Computed values

When the Langmuir–Hinshelwood step MoF₆* + BH₂* → MoF₅* + BH₂F* on Mo(110) is calculated with RPBE//rev-vdW-DF2 (remark: an adsorbed state has a lower form, perhaps behind a barrier; the path may rise further; a lower minimum lies just before the saddle; only an estimate, as no saddle converged; further bonds break past the saddle; the top lies below the separated reactants or products), the ΔE‡ from the separately adsorbed reactants is -0.01 eV.
We ran r²SCAN+rVV10//rev-vdW-DF2 on *CH₃CH₂C(O)CHCHCHC + *O → *CH₃CH₂C(O)CHCCHC + *OH on Ru(0001) (remark: the same calculation in rev-vdW-DF2 missed its lab check) and found that its ΔE‡ from the separately adsorbed reactants is 1.62 eV.